DFT results

YBi2O4Cl in P4/mmm, under biaxial strain of +0.75% in the (110) plane; DFT (PBEsol); lowest optical phonon at the zone centre (negative if imaginary): 55.32 cm⁻¹; mean electronic relative permittivity: 5.710; long-wavelength refractive index (mean over directions): 2.390
HfSi4C5 in I-4; GFN1-xTB (tight binding); lowest optical phonon at the zone centre (negative if imaginary): 141.2 cm⁻¹
HfZr2Al in Fm-3m; PET-OMat-S (machine-learned potential); lowest optical phonon at the zone centre (negative if imaginary): 111.2 cm⁻¹
PdNi3 in Cmmm; EAM (force field); lowest optical phonon at the zone centre (negative if imaginary): 92.78 cm⁻¹
PdNi2 in I4/mmm; DFT (PBEsol); lowest optical phonon at the zone centre (negative if imaginary): 153.3 cm⁻¹
Ga2AlBN4 in Pm; DFT (PBEsol); lowest optical phonon at the zone centre (negative if imaginary): 161.9 cm⁻¹
Hg6S2Se3Te in P3m1; PET-MAD-S 1.6 (machine-learned potential); lowest optical phonon at the zone centre (negative if imaginary): 15.20 cm⁻¹
bismuth antimonide in R3m, under uniaxial strain of +4.5% in the [0001] direction; MACE-MPA-0 (machine-learned potential) (remark: doubtful: it relaxed to a cell whose proportions differ from the given one's by over 8%); lowest optical phonon at the zone centre (negative if imaginary): 110.1 cm⁻¹
lithium aluminate in P3m1; DFT (PBE); lowest optical phonon at the zone centre (negative if imaginary): 172.1 cm⁻¹; mean electronic relative permittivity: 3.075; long-wavelength refractive index (mean over directions): 1.754 [experimental value: LiAlO2 (phase not stated): refractive index = 1.624 (at 589 nm, in the basal plane)]
In2AlBZrO6 in R3m; MACE-MPA-0 (machine-learned potential); lowest optical phonon at the zone centre (negative if imaginary): -66.64 cm⁻¹
TaNbSb2 in Imm2; MACE-MPA-0+D3(BJ) (machine-learned potential); lowest optical phonon at the zone centre (negative if imaginary): 104.7 cm⁻¹
InBP2 in P-4m2; DFT (PBEsol); lowest optical phonon at the zone centre (negative if imaginary): 112.5 cm⁻¹
HgZnSSe in R3m, under an applied pressure of 1 GPa; Stillinger-Weber (force field); lowest optical phonon at the zone centre (negative if imaginary): 74.99 cm⁻¹
MoS2, sheet, -1.6% uniaxial strain in its plane, at right angles to a shortest lattice vector; PET-OMAD-S (machine-learned potential); lowest optical phonon at the zone centre (negative if imaginary): 263.4 cm⁻¹
ScGa2AlO6 in R3; DFT (PBE); lowest optical phonon at the zone centre (negative if imaginary): 161.1 cm⁻¹; mean electronic relative permittivity: 4.310; long-wavelength refractive index (mean over directions): 2.076; birefringence (extraordinary less ordinary index): -0.036
rock salt titanium nitride, under biaxial strain of +1.5% in the (001) plane; PBE+D3(BJ)-ATM; lowest optical phonon at the zone centre (negative if imaginary): 483.8 cm⁻¹
LiHV2O6 in R3, lattice parameters set to LiHNb2O6 values; PET-OMAD-S (machine-learned potential); lowest optical phonon at the zone centre (negative if imaginary): -1453 cm⁻¹
strontium hexaboride in Pm-3m; DFT (PBEsol); lowest optical phonon at the zone centre (negative if imaginary): 160.5 cm⁻¹
beta-MoSi2 in P6222, +2.4% uniaxial strain along [1-100]; DFT (PBEsol); lowest optical phonon at the zone centre (negative if imaginary): 191.3 cm⁻¹
tetragonal germanium dioxide, under an applied pressure of 5 GPa; r2SCAN meta-GGA; lowest optical phonon at the zone centre (negative if imaginary): 158.2 cm⁻¹
damiaoite (PtIn2); DFT (PBEsol); lowest optical phonon at the zone centre (negative if imaginary): 139.1 cm⁻¹
α-tantalum hemicarbide in P-3m1, under biaxial strain of +1.2% in the (0001) plane; DFT (PBEsol); lowest optical phonon at the zone centre (negative if imaginary): 125.8 cm⁻¹
MgSnN2 in R3m; DFT (PBE); lowest optical phonon at the zone centre (negative if imaginary): 122.5 cm⁻¹
Cr2Tl in I4/mmm, -1.5% biaxial strain in the (001) plane; PET-MAD-S 1.6 (machine-learned potential); lowest optical phonon at the zone centre (negative if imaginary): 44.32 cm⁻¹
tetragonal yttrium dicarbide in I4/mmm; PET-OMAD-S (machine-learned potential); lowest optical phonon at the zone centre (negative if imaginary): 313.5 cm⁻¹
Al3InP4 in P-43m, +1% uniaxial strain along [001], other dimensions held; PBE+D3(BJ); lowest optical phonon at the zone centre (negative if imaginary): 90.96 cm⁻¹
IrNi3GeSi3 in Pm; SevenNet-0 (machine-learned potential); lowest optical phonon at the zone centre (negative if imaginary): 90.24 cm⁻¹
Ge3Si in P3m1, under biaxial strain of +2.4% in the (0001) plane; AM05; lowest optical phonon at the zone centre (negative if imaginary): 51.22 cm⁻¹
BaPbV2O6 in P-6m2; PET-OMat-S (machine-learned potential); lowest optical phonon at the zone centre (negative if imaginary): -123.4 cm⁻¹
FeCoB2 in I-4m2; PET-OMat-S (machine-learned potential); lowest optical phonon at the zone centre (negative if imaginary): 184.3 cm⁻¹
boron nitride, 2D form, biaxial in-plane strain ε = +0.8%; r2SCAN meta-GGA; lowest optical phonon at the zone centre (negative if imaginary): 831.0 cm⁻¹
delafossite copper indium oxide in R-3m, under biaxial strain of -0.8% in the (11-20) plane; PBEsol+D3; lowest optical phonon at the zone centre (negative if imaginary): 112.4 cm⁻¹